Computed values

a Si dangling bond (backed by three Si) near the interface of HfO2/SiO2 on Si(001) (model 2) (0.6 Å deep in Si, interface 4, bottom Si(001)/SiO$_2$ interface) was studied in DFT-HSE06 (remark: one site in one model; this method failed its lab check), where its vertical level above valence band of Si (charge 0 to -1) equals 1.08 eV, its relaxation energy after the vertical transition (charge 0 to -1) equals 0.26 eV, its vertical level above valence band of Si (charge -1 to 0) equals 0.44 eV, its relaxation energy after the vertical transition (charge -1 to 0) equals 0.39 eV and its mass-weighted displacement ΔQ between the charge states (0/-1) equals 2.8 amu^½ Å.
A Si dangling bond (backed by three Si, a centre of the Pb family) near the interface of SiO$_2$/Si(111) interface (located in Si, interface 2 at a distance of 0.9 Å) was studied in DFT-HSE06 (remark: one site in one model; this method failed its lab check), where its vertical level above valence band of Si (charge +1 to 0) equals 0.36 eV, its relaxation energy after the vertical transition (charge +1 to 0) equals 0.26 eV and its mass-weighted displacement ΔQ between the charge states (+1/0) equals 2.4 amu^½ Å.
Within DFT-HSE06, an N vacancy near the interface of Si2N2O on Si(001) (0.4 Å into the Si from interface 2, at a site bonded to 3 Si) (remark: one site in one model; one charge is only metastable; this method missed its lab check; includes rebonding) is found to have a vertical level above valence band of Si (charge 0 to +1) of 0.01 eV, a relaxation energy after the vertical transition (charge 0 to +1) of 1.42 eV and a mass-weighted displacement ΔQ between the charge states (+1/0) of 6.6 amu^½ Å.
V_N near the Si$_4$O$_5$N$_2$/Si(001) interface (distance to interface 2 = 1.9 Å, in a-Si$_4$O$_5$N$_2$, Si coordination number 3) was studied in DFT-HSE06 (remark: one site in one model; one charge is only metastable; a lower state of another sort isn't counted; this method missed its lab check), where its vertical level above valence band of Si (charge -1 to 0) equals 1.02 eV, its relaxation energy after the vertical transition (charge -1 to 0) equals 0.42 eV and its mass-weighted displacement ΔQ between the charge states (0/-1) equals 2.1 amu^½ Å.